DFT results

Compound; Space group; Case; Theory; Remark; Result
amorphous Al₂O₃ surface at a coverage of 7.2 OH per nm²; -; "surface Al atom (bonded to 5 O, and to N of the adsorbate; 1.9 Å below the adsorbate-free surface's top heavy atom) beside intact adsorbed MeNH2, coverage 0.90 per nm²"; r²SCAN ΔSCF on r²SCAN+rVV10 geometries; "one small patch, and a learned potential made the glass; the surface is metastable, as it has a lower form"; "aluminum 2p3/2 core-electron binding energy shift (ΔCEBE) from the same level in the substrate 0.54 eV; initial-state contribution to the substrate-referenced aluminum 2p3/2 binding-energy shift 0.43 eV; final-state (screening) contribution to the Al 2p3/2 binding energy shift from the substrate line 0.11 eV"
pristine Cu(111); -; ordered monolayer of the thiol C2H6S (R-SH → RS* + ½ H2, R = ethyl), 4.55 molecules per nm², 1 per cell; r²SCAN+rVV10 on rev-vdW-DF2 geometries; "not checked against measurements; without the metal adatoms that real thiolates bind"; average reaction energy per adsorbate (uncoated surface and gas as reference, negative = favourable) -1.41 eV
monoclinic HfO2; P21/c; interstitial Ti, net spin 1 μB at charge +3 and 0 μB at charge +2; r²SCAN + one-dimensional multiphonon theory with HSE06 coupling; "the spin is unsure; other routes probably dominate; depends on where the coupling is taken; such values missed their lab check badly, and real capture can be far faster"; electron capture cross-section σn at room temperature via direct multiphonon emission, defect charge q = +3 before capture 1.8e-17 cm²
otherwise H-covered Si(001)-2×1; -; "reaction SiH2CH3* + H* → SiH2* + CH4(g) (elimination from an adsorbed fragment; the group's CH3 leaves with the other site's H) at the two atoms of one dimer (Si-SiH2CH3 and Si-H), 2.36 nm² cell"; rev-vdW-DF2//r²SCAN+rVV10; "not checked against measurements; may be too high, as the path was followed without spin"; E_act 2.70 eV
low quartz (O₂Si); -; substitutional tin on the silicon site next to substitutional germanium on the silicon site, charge 0, atom: Ge with 4 O at 1.73 to 1.74 Å, part of the defect; DFT-r2SCAN; -; ground-state Bader charge of Ge 2.55 e
isolated system of one neutral vanadium atom and one neutral strontium atom; -; lowest electronic state found, spin-unrestricted; scalar-relativistic r²SCAN; -; "spin-squared expectation value ⟨S²⟩ at 1.2 Å 3.76; spin-squared expectation value ⟨S²⟩ at 1.3 Å 3.77; spin-squared expectation value ⟨S²⟩ at 1.4 Å 3.79; spin-squared expectation value ⟨S²⟩ at 1.5 Å 3.81; spin-squared expectation value ⟨S²⟩ at 1.6 Å 8.78; spin-squared expectation value ⟨S²⟩ at 1.8 Å 8.83"
gaseous MoOCl(NH2); -; name: amidochlorooxomolybdenum; B2GP-PLYP-D3(BJ)//ωB97X-D3(BJ); not checked against measurements; vertical detachment energy of the anion 1.57 eV
W on Se's site in free-standing monolayer WSe2 (2H) under 2% biaxial compression; -; -; rev-vdW-DF2; -; ground-state charge for electron chemical potential at midgap 0.00 e
hexagonal La2O3; P-3m1; vacancy of O, charge +2, on the O site with 4 La at 2.37 to 2.45 Å, atom: O with 6 La at 2.54 to 3.02 Å, 2.8 Å from the defect; DFT-r2SCAN; -; "ground-state Bader charge of O -1.43 e; Δq_Bader(O) relative to the pristine bulk 0.01 e"
Sc-doped rocksalt AlN with 12.5% of the cation sites substituted; -; stress-free, one quasi-random Al42Sc6N48 cell; DFT-PBEsol; the same calculation in r2SCAN+rVV10 missed its lab check; total energy difference with respect to the wurtzite phase 138.7 meV per formula unit
a-InGaZnO₄ at a low density of 5.53 g/cm³; -; "O atom (bonded to 3 In and 1 Zn; to 3 In without the defect; 3.64 Å from the defect) at interstitial H (charge +1; as a hydroxyl; nearest metals Zn at 2.6 Å, In at 2.7 Å, In at 2.8 Å, Ga at 3.2 Å and Ga at 3.2 Å)"; DFT-r2SCAN; "such values missed their lab check; a learned potential made the glass; includes a lasting rearrangement of the glass"; "¹⁷O quadrupolar coupling constant C_Q 1.92 MHz; quadrupole asymmetry parameter η 0.55"
bare Ru(0001) surface; -; (tert-butylimido)tris(dimethylamido)tantalum adsorbed, 1.01 nm² cell; r²SCAN+rVV10; crowded by its periodic images; "minimum Ta(molecule)–Ru(surface) distance 2.51 angstrom; minimum N(molecule)–Ru(surface) distance 2.11 angstrom; largest relative Ta–N bond length change (elongation) in the adsorbed molecule 14 %; net QTAIM (Bader) charge of the adsorbed species -0.28 e"
formation of cyclo[CH₂CH₂CH₂CHCH]* and H* from cyclo[CH₂CH₂CH₂CH₂CH]* on the Ir(211) facet; -; -; RPBE//rev-vdW-DF2; not checked against measurements; reaction energy with each species adsorbed separately -0.86 eV
gaseous RhH(CO)⁻; -; doublet, anion of: carbonylhydridorhodium; ωB97X-D3(BJ); -; "ZPE correction 0.351 eV; lowest harmonic frequency 207 cm^-1; highest ν_harm 1993 cm^-1"
gas-phase reaction NiI2 → NiI + I; -; -; a collision-limit estimate on ωB97M-V//PBE0-D3(BJ); "not checked against measurements; spin-orbit coupling is treated only roughly"; "upper-limit estimate of log10(k∞ / s⁻¹) at T = 200 °C -6.9; upper-limit estimate of log10(k∞ / s⁻¹) at T = 300 °C -2.9; upper-limit estimate of log10(k∞ / s⁻¹) at T = 400 °C 0.0"
non-crystalline In–Ga–Zn oxide with [In]:[Ga]:[Zn] = 10:1:1; -; "In atom (neighbours O at 2.03, 2.10, 2.19 and 2.31 Å; H at 1.85 Å; nearest metal Ga at 3.16 Å; 1.85 Å from the defect) at an O vacancy holding one H (charge +1; as H on metal; the missing O was bonded to 4 In; nearest metals In at 2.0 Å, In at 2.3 Å, In at 2.6 Å, In at 2.7 Å and Ga at 3.4 Å)"; LAK ΔSCF on r²SCAN geometries; "not checked against measurements; a learned potential made the glass; without the cell's charged background, about 0.2 eV higher per unit of positive charge"; ΔEB(In 3d) with respect to the pristine-film In average 0.22 eV
wurtzite ZnO; P63mc; N on O's site next to a vacancy of O, charge +2, spin 1/2, about Cs symmetry, nucleus: O with 4 Zn at 1.89 to 2.00 Å, 3.2 Å from the atom with the most spin, mean of 2 alike; DD-PBE0 on HSE06 geometries; -; "a_iso(¹⁷O) -1.10 MHz; ¹⁷O anisotropic HFCC A_aniso (A∥ = A_iso + 2A_aniso) -1.65 MHz; ¹⁷O CQ -1.12 MHz; atomic spin population (Voronoi partitioning) 0.007 electrons"
isolated system of one neutral tungsten atom and one neutral rhenium atom; -; lowest electronic state found, relative to the separate atoms; scalar-relativistic ωB97M-V; not checked against measurements; "pair potential V(r) at r = 0.45 Å 7328.6 eV; pair potential V(r) at r = 0.5 Å 5149.4 eV; pair potential V(r) at r = 0.6 Å 2598.8 eV; pair potential V(r) at r = 0.7 Å 1402.5 eV; pair potential V(r) at r = 0.8 Å 791.6 eV; pair potential V(r) at r = 0.9 Å 458.0 eV"
graphene-supported single Mn adatom; -; -; transition-state theory on r²SCAN+rVV10; "this method missed its lab check on barriers; the prefactor is assumed, and may be tenfold off; only a scale, as the barrier is under 3 kT"; "hopping rate per path in the easiest direction at 250 °C 6.8e+11 s⁻¹; hopping rate per path in the easiest direction at 400 °C 1.6e+12 s⁻¹"
hydrogenated amorphous silicon carbon nitride (SiCN:H) with 21 at.% H (model composition Si₄₆N₃₂C₂₆H₂₈); -; reaction Si-H + H2O → Si-OH + H2 of one molecule with one Si-H bond, at one 1.49 Å bond picked for a low transition state and for a low product, with the attacked Si bonded to 1 H and 3 N, and the leaving H to 1 Si; r²SCAN+rVV10; "this method missed its lab check on reaction energies; the glass is a bond-switching model; this glass's gap and easiest reactions may be those of defects"; "Gibbs free energy of reaction at 25 °C with the byproduct released to the gas phase and each gas at 1 bar -1.38 eV; Gibbs free energy of reaction at 400 °C with the byproduct released to the gas phase and each gas at 1 bar -1.26 eV; Gibbs free energy of reaction at 900 °C with the byproduct released to the gas phase and each gas at 1 bar -1.16 eV"
β-Si3N4(0001) with 6.0 NH2 and 6.0 NH per nm²; -; "N atom (in F4H3MoN2; bonded to H, N and Mo) of the adsorbed product of the step N-MoF5* + N2H4 → N-MoF4(NHNH2)* + HF (earlier: MoF6 binds at N-H and loses F as HF), coverage 0.67 per nm²"; r²SCAN+rVV10; the product may have lower forms; "N–H bond length 1.01 angstrom; N–N bond length 1.38 angstrom; N–Mo bond length 1.95 angstrom; height relative to the topmost heavy atom of the surface before adsorption 2.6 angstrom"
amorphous HfF₄ model; -; reaction Hf(HCOO)2* + F* + HCOOH(g) → Hf(HCOO)3* + HF(g) at a top Hf atom (originally bonded to 6 F), 1.39 nm² cell; rev-vdW-DF2//r²SCAN+rVV10; "not checked against measurements; one site of one small amorphous model"; ligand-uptake reaction energy -0.07 eV
cubic Y2O3; Ia-3; F on O's site, in its lowest form at each charge; DFT-r2SCAN; not checked against measurements; "P_min (q = -1, EF at VBM), lowest principal value of the elastic dipole tensor Pij (P > 0 for expansion) 4.7 eV; intermediate principal component of the defect elastic dipole in charge state -1, Fermi energy at the valence-band maximum, positive for a defect that expands the host 5.9 eV; maximum principal elastic dipole, charge -1, EF − E_VBM = 0 (positive for expansion) 6.1 eV"
gaseous MoOI2; -; name: diiodooxomolybdenum; ωB97M-V//ωB97X-D3(BJ); -; ground-state multiplicity 3
N_O defect in a-In-Ga-O (In/Ga = 1/2); -; at an O site originally bonded to Ga at 1.94 Å, Ga at 1.97 Å, In at 2.19 Å; HSE06 (relaxed in HSE06); "a learned potential made the glass; not checked against measurements, and a related check on crystals missed; one site in one model"; "trap depth Ec − Et (0/+) 1.19 eV; trap depth Ec − Et (−/0) 0.82 eV; trap level Et − Ev (−/+) 2.02 eV; trap level Et − Ev (0/+) 1.84 eV; trap level Et − Ev (−/0) 2.21 eV"
hydrogen-covered silicon (001)-2×1 surface with a single subsurface germanium atom immediately under the reacting site; -; reaction H* + H* → H2(g) (recombinative desorption) at neighbouring atoms of two dimers in one row (Si-H and Si-H), 2.36 nm² cell; r²SCAN+rVV10; not checked against measurements; "ΔE to the non-interacting products (reaction energy) 2.32 eV; energy of reaction to the adsorbed products (desorption not included) 2.28 eV; product desorption energy 0.04 eV"
gas-phase reaction SiCl3(CH2CH2CH3) + Si(OSiH3)3 → SiCl2(CH2CH2CH3) + SiCl(OSiH3)3; -; "second reactant: a molecular model of an E′ centre, which is a threefold Si with an unpaired electron; surface modeled: silica"; CCSD(T)//ωB97X-D3(BJ); not checked against measurements; ΔH of reaction at 298 K -29.1 kJ/mol
bare C54-TiSi2(001); -; Si atom (bonded to 2 H and 2 N, and to Si of the surface) of intact adsorbed SiH2(NEt2)2, coverage 0.64 per nm²; r²SCAN ΔSCF on r²SCAN+rVV10 geometries; "its lab check passed, but had no case like this; the thin slab distorts; the surface is metastable, as it has a lower form; partly dissociated, with a bond stretched by over 18%"; "Si 2p3/2 XPS peak position on a Fermi-referenced binding-energy scale calibrated with one measured line 100.09 eV; silicon 2p3/2 core-electron binding energy shift (ΔCEBE) from the same level in the substrate 1.11 eV; initial-state contribution to the substrate-referenced silicon 2p3/2 binding-energy shift 0.48 eV; final-state (screening) contribution to the Si 2p3/2 binding energy shift from the substrate line 0.63 eV"
SnO2 (P42/mnm) with Pb on 4.17% of the Sn sites (1.1×10²¹ cm⁻³); -; periodic array of neutral dopants, at the undoped r2SCAN lattice, no spin-orbit coupling; LAK on r²SCAN geometries; not checked against measurements; "zone-folding-corrected conduction-band group velocity relative to the undoped band's, at the Fermi level that one electron per dopant would give 0.94; spectral weight of the unfolded conduction band at the level corresponding to one electron per dopant 72 %; site-projected CB weight on Pb (at the filling level for 1 electron/dopant) 19 %; contribution of the replaced host atom to the conduction band before doping, at the Fermi level for one electron per dopant 2.3 %"
non-crystalline In–Ga–Zn oxide with [In]:[Ga]:[Zn] = 1:3:6; -; "O atom (bonded to 1 Ga and 3 Zn; 2.67 Å from the defect) at an O vacancy holding one H (charge -1; as H on metal; the missing O was bonded to 1 Ga and 2 Zn; nearest metals Ga at 1.5 Å, Zn at 1.7 Å, Zn at 1.8 Å, Zn at 2.7 Å and Ga at 3.3 Å)"; DFT-r2SCAN; "such values missed their lab check; a learned potential made the glass; metals trap two of the electrons, and in HSE06 such forms are almost never as stable as charge +1"; "¹⁷O quadrupolar coupling constant C_Q 3.51 MHz; quadrupole asymmetry parameter η 0.61"
isolated system of one neutral aluminum atom and one neutral iridium atom; -; lowest electronic state found, head-on collision, by centre-of-mass energy; scalar-relativistic PBE0; "not checked against measurements; lacks spin-orbit coupling, which matters here"; "r_min at 1 eV 1.701 angstrom; r_min at 3 eV 1.636 angstrom; r_min at 10 eV 1.482 angstrom; r_min at 30 eV 1.277 angstrom; r_min at 100 eV 1.025 angstrom"
oxygen incorporated interstitially at the coincidence phase boundary between (111)-oriented Al₃Sc and (0001)-oriented titanium; -; one solute atom per 0.87 nm², matched at 1:4 surface cells, rotated by 0°, Ti strained by -1.6% and -1.6%; RPBE; "not checked against measurements; an idealized interface, with no sites tried inside the Ti"; E_seg,min (bulk interstitial reference in Al₃Sc, negative = bound) -1.41 eV